Q: What does LDA+U give for C8H4Cr2Se8P2 (Cmce, orthorhombic)?
A: The average electron effective mass is 1.05 m₀.

Task: estimate the MVS result for C10H10O4Te2 (P-1, triclinic).
Answer: hole effective mass (harmonic mean over directions) 1.305 m₀

Q: What does r²SCAN give for SiSn (P-3m1, trigonal) (+2% uniaxial strain parallel to [11-20])?
A: The cell volume per atom is 27.5 Å3/atom.

Task: estimate the PBEsol+DMFT result for Cs2NaVI6 (P-3m1) (+4.5% shear strain between [1-100] and [0001]).
Answer: largest long-lived d-shell local moment in the paramagnetic state 2.179 μ_B and maximum equal-time d-shell moment 2.432 μ_B

Task: estimate the LDA result for CH7N7O4 (Pc) (+3.6% biaxial strain in the (001) plane).
Answer: calculated minimum direct energy gap 2.350 eV

Q: What does GGA-PBEsol give for Zr2Ta5 (I4/mmm)?
A: The electronic DOS in a window of about ±0.2 eV centered on the Fermi energy is 1.372 states/eV per atom.

Q: What does MS1 give for MgTi4Co5 (P4/mmm, tetragonal)?
A: The spin polarisation of the electronic states near the Fermi level is 43.39 %.

Task: estimate the LDA result for FeNi (Pm-3m, cubic).
Answer: electronic DOS in a window of about ±0.2 eV centered on the Fermi energy 1.640 states/eV per atom, average vF 2.515 10⁵ m/s, spin polarisation of the electronic states near the Fermi level -79.62 % and largest on-site spin moment 2.664 μ_B
As measured, Fe0.5Ni0.5 (alloy, Fm-3m) has an ordered moment of 2.6 μB (for Fe, neutron diffraction and magnetometry).

Task: estimate the HSE06 result for Mn3N (P6322).
Answer: total magnetic moment per atom 2.24 μB per atom

Q: What does r2SCAN+D3(BJ) give for GeSeTe (Immm, orthorhombic) (at p = 4.5 GPa)?
A: The cell volume per atom is 26.8 Å3/atom.

Q: What does HSE06 give for baddeleyite-type TaNO (+1.5% [001]/[010] shear strain)?
A: The average nearest-neighbor distance is 2.022 angstrom, the shortest bond length from Ta to its first coordination sphere is 2.005 angstrom and the distance from Ta to its farthest first-shell neighbor is 2.179 angstrom.

Task: estimate the GGA-PBEsol result for Cs2AgAuS2 (Ama2, orthorhombic).
Answer: bulk elastic modulus 39 GPa

Task: estimate the GGA-PBEsol result for AgCu4NiAl2 (Pm, monoclinic) (at the lattice parameters of AgCu4NiSn2).
Answer: electronic DOS in a window of about ±0.2 eV centered on the Fermi energy 0.410 states/eV per atom

Task: estimate the HSEsol result for W6Os7 (R-3m).
Answer: electronic DOS in a window of about ±0.4 eV centered on the Fermi energy 0.639 states/eV per atom

Q: What does GW (G₀W₀@r2SCAN) give for Li3BiO4 (I-43m) (on the lattice of Li3NbO4)?
A: The calculated Eg is 3.74 eV.

Task: estimate the r²SCAN result for Nb2TaMo6 (C2/m, monoclinic).
Answer: electronic DOS in a window of about ±0.2 eV centered on the Fermi energy 0.463 states/eV per atom